LAK on r2SCAN geometries run on heavily Se-doped 4H-SiC (P6_3mc) with 2.78% substitution on the Si sublattice (1.3×10²¹ cm⁻³), periodically repeated neutral dopants, k site coordinated by 4 C, r2SCAN lattice constants of the pristine host, site symmetry 3m, no SOC (remark: not checked against measurements; another form is close in energy, and other methods may prefer it) finished: change in VBM energy due to doping, with the host atom cores as reference = -0.049 eV, spectral weight retained by the valence band edge = 98 %, proportion of the VBM wavefunction residing on Se = 0.5 %, doping-induced conduction band edge shift (aligned at the host cores) = -0.124 eV, CBM spectral weight = 86 %, Se character of the CBM = 15 %
DFT (r2SCAN) run on amorphous multicomponent oxide with In, Ga and Zn cations in a mole ratio of 2:3:1, O atom (bonded to 3 In and 1 Ga; 3.54 Å from the defect) at an O vacancy (charge +2; the missing O was bonded to 2 Ga and 1 Zn; nearest metals Zn at 2.2 Å, In at 2.5 Å, Ga at 2.7 Å, Ga at 3.0 Å and Zn at 3.2 Å) (remark: such values missed their lab check; a learned potential made the glass; the sign means little, as η is near 1) finished: ¹⁷O NMR quadrupolar coupling parameter C_Q = 2.94 MHz, quadrupolar asymmetry parameter ηQ = 0.98